Simulation summary

Al(CH$_3$)I adsorbate on Al/Cu-terminated η2-CuAl(001) slab (axes b < c < a) | rev-vdW-DF2 | shortest bond from adsorbate Al to surface Cu: 2.48 Å | shortest bond from adsorbate Al to surface Al: 2.76 Å | shortest bond from adsorbate I to surface Al: 2.74 Å | Al-C bond length within the adsorbate: 1.97 Å | C-H bond length within the adsorbate: 1.10 Å | Al-I bond length within the adsorbate: 2.71 Å
amorphous InGaZnO_x (In/Ga/Zn molar ratio 1/3/2), Zn atom (bonded to 4 O; 3.73 Å from the defect) at an O vacancy holding one H (charge -1; as H on metal; the missing O was bonded to 2 Ga and 1 Zn; nearest metals Ga at 1.5 Å, Ga at 1.7 Å, Zn at 2.3 Å, Ga at 3.2 Å and Ga at 3.3 Å) | DFT (r2SCAN) (remark: such values missed their lab check; a learned potential made the glass; metals trap two of the electrons, and in HSE06 such forms are almost never as stable as charge +1) | quadrupole coupling C_Q of ⁶⁷Zn: -19.8 MHz | field-gradient asymmetry η: 0.59
beta-Ga$_2$O$_3$, defect pair of a Be atom occupying a Ga lattice site and an O-site vacancy, Ga site with 4 O neighbours at a mean 1.84 Å and O site with 3 Ga neighbours at a mean 1.91 Å, magnetic moment 1 μ_B at q = 0 and 0 μ_B at q = -1, metastable configuration at q = -1 | hybrid DFT (HSE06) (remark: one charge is never the lowest (negative U); such energies were too low in their lab check) | vertical photoionization energy (electron release from charge -1): 2.34 eV
amorphous InGaZnO_x (In/Ga/Zn molar ratio 4/2/3), O atom (bonded to 2 In and 2 Ga; 3.68 Å from the defect) at an O vacancy with one H 3.5 Å away (charge -1; as H on metal; the missing O was bonded to 3 In and 1 Zn; the metals nearest to the vacant site are In at 1.9 Å, In at 2.2 Å, In at 2.2 Å, In at 2.4 Å and Zn at 2.9 Å) | DFT (r2SCAN) (remark: not checked against measurements; a learned potential made the glass; it may ionize in a larger cell; metals trap two of the electrons, and in HSE06 such forms are almost never as stable as charge +1; without the cell's charged background, about 0.2 eV higher per unit of positive charge; with the core hole its sign may differ) | initial-state O 1s binding-energy shift (relative to its element's mean in the defect-free film): 0.26 eV | initial-state O 1s binding-energy shift (relative to the same atom without the defect): 0.07 eV
Si(111), with one H on each top Si atom, etch step I2(g) → I (on a further Si) + I (on a further Si), with the surface's Si-Si parted, and Si-H formed (the first reaction of I2 near the Si-Si back bond of (*Si)3SiI), 1.15 nm² cell | HSE06-D3(BJ)//r2SCAN+rVV10 (remark: not checked against measurements) | adsorption energy before reaction (negative if bound): -0.49 eV | reaction energy (from the separated reactants to the product): 0.12 eV
amorphous In-Ga-O with In:Ga = 1:5, Ga atom (bonded to 5 O; to 4 O without the defect; 3.85 Å from the defect) at an O vacancy (charge 0; the missing O was bonded to 3 Ga; nearest metals Ga at 1.4 Å, Ga at 1.8 Å, Ga at 2.2 Å, Ga at 3.4 Å and Ga at 3.4 Å) | DFT (r2SCAN) (remark: not checked against measurements; a learned potential made the glass; with the core hole its sign may differ) | initial-state Ga 1s binding-energy shift (relative to its element's mean in the defect-free film): 0.05 eV | initial-state Ga 1s binding-energy shift (relative to the same atom without the defect): -0.15 eV
GaMe3 adsorbed on GaN(10-10), with one NH2 on each top Ga and one H on each top N, non-dissociative adsorption, θ = 1.01 nm⁻² | r2SCAN+rVV10 (remark: not checked against measurements) | adsorption energy (negative if bound): -1.18 eV
rupture of the Si–N linkage upon HF$_2$⁻ attack on Si(NH$_2$)$_2$(OH)–NHSiH$_3$ (a molecular model of silicon nitride) in aqueous media, plus 4 explicit H2O, etchant conc. 1 M, proceeding associatively on a path other than the lowest found | r2SCAN-D4/SMD//B3LYP-D4 (remark: this method missed its lab check; ωB97M-V's Si-N barriers are far below those from measured etch rates) | Gibbs energy barrier at 25 °C (largest rise from the reactants or any minimum reached first): 85.8 kJ/mol